Calculated properties

Compound  Symmetry  Case  Method  Remark  Result
amorphous InGaZnO₄ generated with a cooling rate of 3 K/ps  -  O atom (bonded to 2 In and 1 Ga; 3.69 Å from the defect) at an O vacancy holding one H (charge +1; as H on metal; the missing O was bonded to 1 Ga and 3 Zn; nearest metals Ga at 1.8 Å, Zn at 1.9 Å, Zn at 2.9 Å, Zn at 3.1 Å and Ga at 3.3 Å)  HSE06 on r²SCAN geometries  such values missed their lab check; a learned potential made the glass; includes a lasting rearrangement of the glass  ¹⁷O quadrupole coupling C_Q (eQV_zz/h) 5.73 MHz
clean Mo(110) surface  -  reaction Si(OH)(OtBu)3 → Si(OH)(OtBu)2* + OtBu* (Si(OH)(OtBu)3 = tris(tert-butoxy)(hydroxy)silane), cell footprint 1.12 nm²  optB88-vdW//r²SCAN+rVV10  not checked against measurements  ΔE, separated reactants → adsorbed products, annealed surface -2.96 eV
amorphous SiO₂ film surface with an areal OH density of 4.1/nm²  -  reaction O-H* + HfCpCl3 → O-HfCl3* + CpH (HfCpCl3 = trichloro(cyclopentadienyl)hafnium) at a full inhibitor layer of acetic acid (bound by AcOH + OH* → C2H3O2* + H2O; 3.4 per nm²), less one molecule per cell,, 1.45 nm² supercell, gas pressure 10 Pa  transition-state theory on rev-vdW-DF2//r²SCAN+rVV10  not checked against measurements; one patch of a glass that a learned potential made; the slab has a lower form; with estimated vibrations  log10 of the net turnover frequency in s⁻¹ at 150 °C, neglecting competing reactions -9.7; log10 of the net turnover frequency in s⁻¹ at 250 °C, neglecting competing reactions -8.3; log10 of the net turnover frequency in s⁻¹ at 350 °C, neglecting competing reactions -7.4
Cu  Fm-3m  B-H pair (interstitial B and interstitial H), 108-site supercell, 3.72 Å apart, sharing 1 host neighbour, B beside 6 Cu, H beside 6 Cu  r2SCAN  not checked against measurements; the lone B has another site of nearly the same energy  E_bind (> 0 attractive, < 0 repulsive) -0.014 eV
clean Co(0001) surface  -  reaction Ru(tmm)(CO)3 → C7H5O3Ru* + H* (by C-H scission; Ru(tmm)(CO)3 = tricarbonyl(trimethylenemethane)ruthenium) at a full inhibitor layer of (dimethylamino)trimethylsilane (bound by SiMe3(NMe2) → SiC5H14N* + ½ H2; 2.0 per nm²), less one molecule per cell,, 1.47 nm² supercell, gas pressure 10 Pa  transition-state theory on optB88-vdW//r²SCAN+rVV10  not checked against measurements; an unconfirmed saddle; assumes that the H is carried off; no path to this product was searched; with estimated vibrations  log10 of the net turnover frequency in s⁻¹ at 150 °C, neglecting competing reactions 4.2; log10 of the net turnover frequency in s⁻¹ at 250 °C, neglecting competing reactions 4.2; log10 of the net turnover frequency in s⁻¹ at 350 °C, neglecting competing reactions 4.1
the reaction Rh(cod)Cp(g) + 13/4 chd(g) → Rh(s) + 65/12 C6H6(g) + 21/4 H2(g)  -  chd: 1,3-cyclohexadiene, cod: 1,5-cyclooctadiene  ωB97M-V with measured sublimation enthalpies  this method missed its lab check  change in enthalpy on reaction, ΔH, at 298 K -1.48 eV
the gas-phase reaction WF3 → WF2 + F  -  -  a collision-limit estimate on PBE0-D3(BJ)  not checked against measurements; spin-orbit coupling is treated only roughly; a ground state's spin is unsure  log₁₀ of the upper-bound high-pressure-limit rate coefficient in s⁻¹ at 200 °C -44.4; log₁₀ of the upper-bound high-pressure-limit rate coefficient in s⁻¹ at 300 °C -34.0; log₁₀ of the upper-bound high-pressure-limit rate coefficient in s⁻¹ at 400 °C -26.7
amorphous InGaZnO_x (In/Ga/Zn molar ratio 3/1/2)  -  O atom (bonded to 1 In, 1 Ga and 2 Zn; 3.91 Å from the defect) at an O vacancy (charge +2; the missing O was bonded to 2 In and 1 Zn; nearest metals Zn at 2.0 Å, In at 2.3 Å, In at 2.6 Å, Ga at 3.2 Å and Zn at 3.3 Å)  HSE06 on r²SCAN geometries  such values missed their lab check; a learned potential made the glass  ¹⁷O quadrupole coupling C_Q (eQV_zz/h) 2.73 MHz